First-principles data

1. cubic Y2O3 (Ia-3), Bi on Y's site, on the Y site with 6 O neighbours at a mean 2.28 Å, net spin 1 μB at charge -1 and 0 μB at charge -2, in a metastable form at charge -1: HSE06 + one-dimensional multiphonon theory (remark: one charge is never the lowest (negative U); other routes probably dominate; such values missed their lab check badly, and real capture can be far faster) σ_n (direct multiphonon, 300 K, q = -1) 9e-18 cm², σ_n (direct multiphonon, 150 K, q = -1) 3.2e-18 cm², σ_n (direct multiphonon, 450 K, q = -1) 1.3e-17 cm², electron capture coefficient C_n at 300 K by direct multiphonon capture, initial charge state -1 1.5e-10 cm³/s, local Arrhenius activation energy of the electron-capture cross-section σ_n at about 300 K, trap charge -1 before capture 0.03 eV
2. baddeleyite (O2Zr), C interstitial defect, spin magnetic moments of 1 and 0 μB in charge states -3 and -4, respectively, metastable in charge state -3: r²SCAN + one-dimensional multiphonon theory with HSE06 coupling (remark: one charge is never the lowest (negative U); the same atoms are lower as another defect; the repulsion is overstated; depends on where the coupling is taken; such values missed their lab check badly, and real capture can be far faster) σ_n (direct multiphonon, 300 K, q = -3) 1.8e-19 cm²
3. 4H-CSi (P63mc, #186), complex of a C interstitial and S at the C position, C(h) site, total magnetization 1 μ_B (q = +1) and 0 μ_B (q = 0), metastable structure at q = 0: HSE06 + one-dimensional multiphonon theory (remark: from an extrapolated curve; such values missed their lab check badly, and real capture can be far faster) direct multiphonon hole capture cross-section at 300 K, charge state 0 9.4e-20 cm², direct multiphonon hole capture cross-section at 150 K, charge state 0 6.7e-20 cm², direct multiphonon hole capture cross-section at 450 K, charge state 0 1.9e-19 cm², direct multiphonon hole capture coefficient at 300 K for the defect in charge state 0 8.6e-13 cm³/s, E_a of the hole-capture cross-section σ_p(T) around 300 K (initial charge state q = 0) 0.03 eV
4. ordered Hf0.5Zr0.5O2 (Pc, #7), complex of a H interstitial defect and Al at the Zr position, net spin moment: 0 μB for charge 0, 1 μB for charge -1: HISS + one-dimensional multiphonon theory with HSE06 coupling (remark: one charge is never the lowest (negative U); such values missed their lab check badly, and real capture can be far faster) σ_n (direct multiphonon, 300 K, q = 0) 1.3e-15 cm²
5. alpha-quartz SiO2 (P3221), interstitial B, net spin 0 μB at charge +1 and 1 μB at charge 0, in a metastable form at charge 0: HISS + one-dimensional multiphonon theory with HSE06 coupling (remark: one charge is never the lowest (negative U); from an extrapolated curve; near or past the s-wave limit, so it only shows fast capture; such values missed their lab check badly, and real capture can be far faster) σ_n (direct multiphonon, 300 K, q = +1) 2.1e-13 cm²
6. o-HfO2 (Pca21, #29), In at the Hf position, net spin moment: 2 μB for charge +1, 1 μB for charge 0: HSE06 + one-dimensional multiphonon theory (remark: the same atoms are lower as another defect; such values missed their lab check badly, and real capture can be far faster) direct multiphonon hole capture cross-section at 300 K, charge state 0 1.6e-15 cm², direct multiphonon hole capture cross-section at 150 K, charge state 0 7.5e-16 cm², direct multiphonon hole capture cross-section at 450 K, charge state 0 2.3e-15 cm², direct multiphonon hole capture coefficient at 300 K for the defect in charge state 0 9.8e-09 cm³/s, E_a of the hole-capture cross-section σ_p(T) around 300 K (initial charge state q = 0) 0.03 eV
7. diamond cubic Si, complex of a Fe interstitial defect and a substitutional B impurity, net spin moment: 4 μB for charge +1, 3 μB for charge 0: HSE06 + one-dimensional multiphonon theory (remark: the carrier changes its orbital on the way; from an extrapolated curve; such values missed their lab check badly, and real capture can be far faster) direct multiphonon hole capture cross-section at 300 K, charge state 0 1.8e-15 cm², direct multiphonon hole capture cross-section at 150 K, charge state 0 3.3e-15 cm², direct multiphonon hole capture cross-section at 450 K, charge state 0 1.2e-15 cm², direct multiphonon hole capture coefficient at 300 K for the defect in charge state 0 2.8e-08 cm³/s, E_a of the hole-capture cross-section σ_p(T) around 300 K (initial charge state q = 0) -0.02 eV
8. ZB AsGa, complex of the As vacancy and S at the As position, net spin moment: 1 μB for charge +1, 0 μB for charge 0: HSE06 + one-dimensional multiphonon theory (remark: one charge is never the lowest (negative U); one vibration describes it poorly; such values missed their lab check badly, and real capture can be far faster) direct multiphonon hole capture cross-section at 300 K, charge state 0 4.9e-15 cm², direct multiphonon hole capture cross-section at 150 K, charge state 0 4.8e-15 cm², direct multiphonon hole capture cross-section at 450 K, charge state 0 4.2e-15 cm², direct multiphonon hole capture coefficient at 300 K for the defect in charge state 0 7.5e-08 cm³/s, E_a of the hole-capture cross-section σ_p(T) around 300 K (initial charge state q = 0) -0.01 eV
9. B4 OZn, Ru at the Zn position, net spin moment: 5 μB for charge +1, 4 μB for charge 0: r²SCAN + one-dimensional multiphonon theory with HSE06 coupling (remark: one charge would lose its carrier to a band; the carrier changes its orbital on the way; from an extrapolated curve; other routes probably dominate; depends on where the coupling is taken; such values missed their lab check badly, and real capture can be far faster) σ_n (direct multiphonon, 300 K, q = +1) 4.1e-21 cm²
10. rutile O2Ti, Re at the Ti position, net spin moment: 0 μB for charge +3, 1 μB for charge +2: DD-r²SCAN + one-dimensional multiphonon theory with HSE06 coupling (remark: depends on the cell's size; from an extrapolated curve; other routes probably dominate; such values missed their lab check badly, and real capture can be far faster) σ_n (direct multiphonon, 300 K, q = +3) 1e-16 cm²
11. zinc-blende BN, N on the B site, spin magnetic moments of 1 and 0 μB in charge states -1 and -2, respectively, metastable in charge state -2: r²SCAN + one-dimensional multiphonon theory with HSE06 coupling (remark: depends on where the coupling is taken; such values missed their lab check badly, and real capture can be far faster) σ_n (direct multiphonon, 300 K, q = -1) 4.2e-20 cm²
12. rutile SnO2 (P42/mnm), Os on Sn's site, net spin 3 μB at charge +1 and 2 μB at charge 0: HSE06 + one-dimensional multiphonon theory (remark: such values missed their lab check badly, and real capture can be far faster) σ_n (direct multiphonon, 300 K, q = +1) 1.1e-14 cm², σ_n (direct multiphonon, 150 K, q = +1) 2.3e-14 cm², σ_n (direct multiphonon, 450 K, q = +1) 6.6e-15 cm², electron capture coefficient C_n at 300 K by direct multiphonon capture, initial charge state +1 2.7e-07 cm³/s, local Arrhenius activation energy of the electron-capture cross-section σ_n at about 300 K, trap charge +1 before capture -0.03 eV
13. zinc-blende InP, In on the P site, net spin moment: 3 μB for charge +1, 2 μB for charge 0: DD-r²SCAN + one-dimensional multiphonon theory with HSE06 coupling (remark: from an extrapolated curve; other routes probably dominate; depends on where the coupling is taken; such values missed their lab check badly, and real capture can be far faster) σ_n (direct multiphonon, 300 K, q = +1) 8.3e-20 cm²
14. bixbyite In2O3 (Ia-3, #206), C at the O position, net spin moment: 1 μB for charge +3, 0 μB for charge +2: HISS + one-dimensional multiphonon theory with HSE06 coupling (remark: it has rearranged away from the named sites; a lower state was found; one charge is never the lowest (negative U); from an extrapolated curve; near or past the s-wave limit, so it only shows fast capture; such values missed their lab check badly, and real capture can be far faster) σ_n (direct multiphonon, 300 K, q = +3) 1.6e-12 cm²
15. beta-N4Si3, complex of P at the Si position and Ge at the Si position, spin magnetic moments of 1 and 0 μB in charge states 0 and -1, respectively, metastable in charge state 0: HISS + one-dimensional multiphonon theory with HSE06 coupling (remark: one charge is never the lowest (negative U); it has rearranged away from the named sites; one vibration describes it poorly; near or past the s-wave limit, so it only shows fast capture; such values missed their lab check badly, and real capture can be far faster) σ_n (direct multiphonon, 300 K, q = 0) 2.9e-12 cm²
16. tetragonal O3SrTi (I4/mcm, #140), Rh at the Ti position, net spin moment: 1 μB for charge 0, 0 μB for charge -1: HSE06 + one-dimensional multiphonon theory (remark: the carrier changes its orbital on the way; depends on the cell's size; may include a distortion of the host itself; such values missed their lab check badly, and real capture can be far faster) σ_n (direct multiphonon, 300 K, q = 0) 1.9e-19 cm², σ_n (direct multiphonon, 150 K, q = 0) 9.6e-20 cm², σ_n (direct multiphonon, 450 K, q = 0) 5.7e-19 cm², electron capture coefficient C_n at 300 K by direct multiphonon capture, initial charge state 0 2.2e-12 cm³/s, local Arrhenius activation energy of the electron-capture cross-section σ_n at about 300 K, trap charge 0 before capture 0.05 eV
17. θ-Al2O3 (C2/m, #12), O vacancy, O site type: 3 × Al at mean 1.83 Å, spin polarization 0 μB at q = +2 and 1 μB at q = +1: r²SCAN + one-dimensional multiphonon theory with HSE06 coupling (remark: one charge is never the lowest (negative U); one vibration describes it poorly; from an extrapolated curve; near or past the s-wave limit, so it only shows fast capture; depends on where the coupling is taken; such values missed their lab check badly, and real capture can be far faster) σ_n (direct multiphonon, 300 K, q = +2) 2.9e-13 cm²
18. GaInO4Zn (P2/m, #10), complex of the Zn vacancy and N at the O position, cation-ordered structure, O site coordinated by 2 Ga + 2 Zn (mean distance 1.99 Å), total magnetic moment 2 μB for q = +1 and 1 μB for q = 0: HSE06 + one-dimensional multiphonon theory (remark: one charge is never the lowest (negative U); other routes probably dominate; such values missed their lab check badly, and real capture can be far faster) σ_n (direct multiphonon, 300 K, q = +1) 1.3e-17 cm², σ_n (direct multiphonon, 150 K, q = +1) 5.9e-18 cm², σ_n (direct multiphonon, 450 K, q = +1) 1.8e-17 cm², electron capture coefficient C_n at 300 K by direct multiphonon capture, initial charge state +1 3e-10 cm³/s, local Arrhenius activation energy of the electron-capture cross-section σ_n at about 300 K, trap charge +1 before capture 0.03 eV
19. diamond (C), C interstitial, spin magnetic moments of 1 and 0 μB in charge states -1 and -2, respectively, metastable in charge state -1: DD-r²SCAN + one-dimensional multiphonon theory with HSE06 coupling (remark: other routes probably dominate; such values missed their lab check badly, and real capture can be far faster) σ_n (direct multiphonon, 300 K, q = -1) 7.7e-21 cm²
20. beta-Ga2O3 (C2/m), Co on Ga's site, on the Ga site with 6 O neighbours at a mean 2.00 Å, net spin 1 μB at charge +1 and 0 μB at charge 0: HSE06 + one-dimensional multiphonon theory (remark: the spin is unsure; the host also self-traps holes; such values missed their lab check badly, and real capture can be far faster) direct multiphonon hole capture cross-section at 300 K, charge state 0 1.4e-16 cm², direct multiphonon hole capture cross-section at 150 K, charge state 0 1.9e-16 cm², direct multiphonon hole capture cross-section at 450 K, charge state 0 1.2e-16 cm², direct multiphonon hole capture coefficient at 300 K for the defect in charge state 0 8.6e-10 cm³/s, E_a of the hole-capture cross-section σ_p(T) around 300 K (initial charge state q = 0) -0.01 eV
21. alpha-GaN, complex of a F interstitial defect and P at the N position, spin magnetic moments of 0 and 1 μB in charge states +3 and +2, respectively, metastable in charge state +2: DD-r²SCAN + one-dimensional multiphonon theory with HSE06 coupling (remark: it has rearranged away from the named sites; one charge is never the lowest (negative U); from an extrapolated curve; near or past the s-wave limit, so it only shows fast capture; such values missed their lab check badly, and real capture can be far faster) σ_n (direct multiphonon, 300 K, q = +3) 6.4e-12 cm²
22. zinc-blende Si0.5Ge0.5, complex of a H interstitial defect and C at the Si position, alloy with ordered site occupancy, spin-only moment 1 μ_B at charge state 0, 0 μ_B at charge state -1, higher-energy metastable configuration at charge state -1: r²SCAN + one-dimensional multiphonon theory with HSE06 coupling (remark: the same atoms are lower as another defect; from an extrapolated curve; other routes probably dominate; such values missed their lab check badly, and real capture can be far faster) direct multiphonon hole capture cross-section at 300 K, charge state -1 3.7e-18 cm²
23. rhombohedral LaAlO3 (R-3c), vacancy of La, net spin 4 μB at charge +1 and 3 μB at charge 0: HISS + one-dimensional multiphonon theory with HSE06 coupling (remark: the spin is unsure; a real capture probably passes through an excited state; from an extrapolated curve; such values missed their lab check badly, and real capture can be far faster) direct multiphonon hole capture cross-section at 300 K, charge state 0 5.5e-16 cm²
24. diamond-cubic Ge (Fd-3m), C on Ge's site next to S on Ge's site, net spin 1 μB at charge +1 and 0 μB at charge 0: HSE06 + one-dimensional multiphonon theory (remark: such values missed their lab check badly, and real capture can be far faster) direct multiphonon hole capture cross-section at 300 K, charge state 0 6.4e-15 cm², direct multiphonon hole capture cross-section at 150 K, charge state 0 3.8e-15 cm², direct multiphonon hole capture cross-section at 450 K, charge state 0 8.3e-15 cm², direct multiphonon hole capture coefficient at 300 K for the defect in charge state 0 1.2e-07 cm³/s, E_a of the hole-capture cross-section σ_p(T) around 300 K (initial charge state q = 0) 0.02 eV
25. A-La2O3, Si at the La position, spin magnetic moments of 1 and 0 μB in charge states 0 and -1, respectively, metastable in charge state -1: r²SCAN + one-dimensional multiphonon theory with HSE06 coupling (remark: one charge is never the lowest (negative U); depends on the cell's size; from an extrapolated curve; such values missed their lab check badly, and real capture can be far faster) σ_n (direct multiphonon, 300 K, q = 0) 2.2e-16 cm²